Calculated properties

Formula & Symmetry & Method & Gap slope with pressure [meV/GPa] & Calculated gap slope with log volume [eV] & Calculated least direct gap slope with log volume [eV] & Hydrostatic bulk modulus [GPa] \\
\hline
triclinic C$_{10}$H$_{10}$O$_{2}$ & P-1, #2 & r2SCAN+rVV10 & -63.2 & 0.84 & 0.86 & 13.2 \\